Calculated properties

Q: What does MACE-MPA-0 (machine-learned potential) give for BaSrIn4O8 in P-31m?
A: The volume is 18.3 Å³ per atom.